Th4Pa3Ru3 (space group Cmcm) by r2SCAN (remark: the magnetic order is undecided) -> largest atomic moment 0.27 μB, magnetisation 0.05 T, size of the spin polarisation at Fermi level 8 %, lead of parallel spins over the best other order 0.0 meV per magnetic atom
monoclinic Na3FeF6 by r2SCAN (remark: the magnetic order is undecided) -> largest atomic moment 4.03 μB, magnetisation 0.00 T, lead of parallel spins over the best other order 0.0 meV per magnetic atom
GdAuSn (space group P63mc) by PBE -> largest atomic moment 6.96 μB, magnetisation 0.00 T, size of the spin polarisation at Fermi level 0.0 %, lead of parallel spins over the best other order -1 meV per magnetic atom
NiFeOF3 (space group P-42_1m) by r2SCAN+U -> largest atomic moment 3.93 μB, magnetisation 0.00 T, lead of parallel spins over the best other order -107 meV per magnetic atom
Li2MnFeO4 (space group P-1) by r2SCAN+U -> largest atomic moment 3.93 μB, magnetisation 0.00 T, lead of parallel spins over the best other order -83 meV per magnetic atom
LaMnNiP2 (space group P4/nmm) by r2SCAN+rVV10 -> largest atomic moment 3.45 μB, magnetisation 0.00 T, size of the spin polarisation at Fermi level 0.0 %, lead of parallel spins over the best other order -221 meV per magnetic atom
CuMn2F6 (space group P2_1/c) by r2SCAN+U (remark: the magnetic order is undecided) -> largest atomic moment 4.16 μB, magnetisation 0.00 T, lead of parallel spins over the best other order -54.5 meV per magnetic atom
CaLa2Ru2 (space group P-6m2) by PBE -> largest atomic moment 0.10 μB, magnetisation 0.06 T, size of the spin polarisation at Fermi level 7 %, lead of parallel spins over the best other order 2 meV per magnetic atom
USi (space group Pnma) by r2SCAN -> largest atomic moment 2.56 μB, magnetisation 0.90 T, size of the spin polarisation at Fermi level 45 %, lead of parallel spins over the best other order 13 meV per magnetic atom
MnI2 (space group Pnnm) by r2SCAN+U+rVV10 -> largest atomic moment 4.60 μB, magnetisation 0.00 T, lead of parallel spins over the best other order -24.2 meV per magnetic atom [experimental value: MnI2 (hexagonal, P-3m1): ordered moment 4.6 μB (for Mn, neutron diffraction)]
KCr2O4 (space group Pmmn) by r2SCAN+rVV10 (remark: the magnetic order is undecided) -> largest atomic moment 2.10 μB, magnetisation 0.64 T, size of the spin polarisation at Fermi level 100 %
MnOCl (space group Pmmn) by PBE -> largest atomic moment 3.29 μB, magnetisation 0.84 T, size of the spin polarisation at Fermi level 100 %, lead of parallel spins over the best other order 0.0 meV per magnetic atom